Hf3ZrN4(010) surface (space group C2/m), thickness t = 8.0 Å; DFT (PBEsol); near-Fermi-level density of states (DOS, window half-width ≈ 0.2 eV) 0.571 states/eV per atom
cobalt (Co) (space group Fm-3m), (111) slab, thickness t = 16.0 Å; DFT (PBEsol); near-Fermi-level density of states (DOS, window half-width ≈ 0.2 eV) 1.024 states/eV per atom; spin polarisation in the vicinity of the Fermi level -70.14 %; largest local spin magnetic moment μ_spin 1.706 μ_B
scandium antimonide (ScSb), film with its surfaces parallel to the (001) planes, about 12 Å thick, with lutetium in place of the outermost scandium; DFT (PBEsol); near-Fermi-level density of states (DOS, window half-width ≈ 0.2 eV) 0.196 states/eV per atom
niobium diantimonide (NbSb2) (space group C2/m); WC (remark: doubtful); near-Fermi-level density of states (DOS, window half-width ≈ 0.2 eV) 0.148 states/eV per atom
ZrTaMo (space group Cmmm); WC; near-Fermi-level density of states (DOS, window half-width ≈ 0.2 eV) 1.147 states/eV per atom
Zr2CSn MAX phase(11-20) surface, thickness t = 5.0 Å; DFT (PBEsol); near-Fermi-level density of states (DOS, window half-width ≈ 0.2 eV) 0.621 states/eV per atom
indium antimonide (InSb) (space group Pmmn), (010) slab, thickness t = 9.1 Å; r2SCAN+D3(BJ); near-Fermi-level density of states (DOS, window half-width ≈ 0.2 eV) 0.678 states/eV per atom
TiMoN2, (10-10) film, about 7 Å thick; PW91; near-Fermi-level density of states (DOS, window half-width ≈ 0.2 eV) 0.584 states/eV per atom
fluorite-type CoSi2 (space group Fm-3m), (111) surface, 9.2 Å film; DFT (PBEsol); near-Fermi-level density of states (DOS, window half-width ≈ 0.2 eV) 0.699 states/eV per atom
Pd (space group Fm-3m), (110) surface, 9.6 Å film; PBE+rVV10L (remark: doubtful: the average over energy may be far from the value at the Fermi level itself, and can even change the other way); near-Fermi-level density of states (DOS, window half-width ≈ 0.2 eV) 2.271 states/eV per atom
CrCo, film with its surfaces parallel to the (110) planes, slab thickness ca. 9 Å, Miller indices {100} in the underlying cubic lattice, Nb substitution at the outermost Cr positions; DFT (PBE); near-Fermi-level density of states (DOS, window half-width ≈ 0.2 eV) 1.312 states/eV per atom; largest local spin magnetic moment μ_spin 0.000 μ_B
copper (Cu), (111) slab, thickness t = 4.1 Å; DFT (PBEsol); near-Fermi-level density of states (DOS, window half-width ≈ 0.2 eV) 0.352 states/eV per atom
Pd2GeSi(100) surface (space group P21), thickness t = 9.9 Å; DFT (PBE); near-Fermi-level density of states (DOS, window half-width ≈ 0.2 eV) 0.349 states/eV per atom
rock-salt ScSe (space group Fm-3m), (001) surface, 10.9 Å film; DFT (PBE); near-Fermi-level density of states (DOS, window half-width ≈ 0.2 eV) 0.650 states/eV per atom
NiCu, film with its surfaces parallel to the (101) planes, slab thickness ca. 8 Å, Miller indices {111} in the underlying cubic lattice, Ru substitution at the outermost Cu positions; DFT (PBE); near-Fermi-level density of states (DOS, window half-width ≈ 0.2 eV) 1.495 states/eV per atom
Ti2SiGe (space group Pmn21), (100) surface, 9.2 Å film; DFT (r2SCAN); near-Fermi-level density of states (DOS, window half-width ≈ 0.2 eV) 0.487 states/eV per atom
bcc tantalum; DFT (PBE); near-Fermi-level density of states (DOS, window half-width ≈ 0.2 eV) 1.351 states/eV per atom; ⟨v_F⟩ 5.874 10⁵ m/s
rutile vanadium dioxide(001) surface (space group P42/mnm), thickness t = 7.0 Å; DFT (r2SCAN); near-Fermi-level density of states (DOS, window half-width ≈ 0.2 eV) 0.335 states/eV per atom; spin polarisation in the vicinity of the Fermi level 99.85 %; largest local spin magnetic moment μ_spin 0.991 μ_B
Si2CGe (space group P63mc), (10-10) surface, 5.9 Å film; DFT (PBEsol); near-Fermi-level density of states (DOS, window half-width ≈ 0.2 eV) 0.436 states/eV per atom
Ta2Nb2CN3 (space group P3m1); DFT (r2SCAN); near-Fermi-level density of states (DOS, window half-width ≈ 0.2 eV) 0.332 states/eV per atom
YScPb(100) surface (space group I4/mmm), thickness t = 4.5 Å; DFT (PBE); near-Fermi-level density of states (DOS, window half-width ≈ 0.2 eV) 1.722 states/eV per atom
Re3Ir(100) surface (space group I4/mmm), thickness t = 3.9 Å; DFT (PBE); near-Fermi-level density of states (DOS, window half-width ≈ 0.2 eV) 1.404 states/eV per atom
Zr2Ir(101) surface (space group I4/mcm), thickness t = 10.6 Å; DFT (PBEsol); near-Fermi-level density of states (DOS, window half-width ≈ 0.2 eV) 1.151 states/eV per atom
CoCuGe2(100) surface (space group Pmn21), thickness t = 5.2 Å; DFT (PBEsol); near-Fermi-level density of states (DOS, window half-width ≈ 0.2 eV) 0.521 states/eV per atom
hexagonal close-packed iridium; revPBE; near-Fermi-level density of states (DOS, window half-width ≈ 0.2 eV) 1.226 states/eV per atom
vanadium disulfide (VS2) (space group P-3m1); DFT (PBEsol); near-Fermi-level density of states (DOS, window half-width ≈ 0.2 eV) 0.682 states/eV per atom; ⟨v_F⟩ 3.449 10⁵ m/s
theta-Al2Cu (space group I4/mcm); PBEsol+D3(BJ); near-Fermi-level density of states (DOS, window half-width ≈ 0.2 eV) 0.339 states/eV per atom
ZrCuSiAs (space group P4/nmm), (100) surface, 7.3 Å film; DFT (PBEsol); near-Fermi-level density of states (DOS, window half-width ≈ 0.2 eV) 0.507 states/eV per atom
Ti3CuAl2(001) surface (space group P2/m), thickness t = 6.8 Å; DFT (PBEsol); near-Fermi-level density of states (DOS, window half-width ≈ 0.2 eV) 1.357 states/eV per atom; largest local spin magnetic moment μ_spin 0.002 μ_B
PdNiGe2(010) surface (space group P21/m), thickness t = 7.0 Å; rev-vdW-DF2 (remark: doubtful); near-Fermi-level density of states (DOS, window half-width ≈ 0.2 eV) 0.423 states/eV per atom
B2 MnRh; r2SCAN+rVV10; near-Fermi-level density of states (DOS, window half-width ≈ 0.2 eV) 0.816 states/eV per atom; spin polarisation in the vicinity of the Fermi level 72.27 %; largest local spin magnetic moment μ_spin 3.661 μ_B; vs expt.: MnRh (tetragonal CuAu (L1_0) type, P4/mmm): ordered moment 2.3 μB (for Mn, 77 K, neutron diffraction)
Ta2NbGe6 (space group C222), (001) surface, 6.8 Å film; DFT (PBE); near-Fermi-level density of states (DOS, window half-width ≈ 0.2 eV) 0.956 states/eV per atom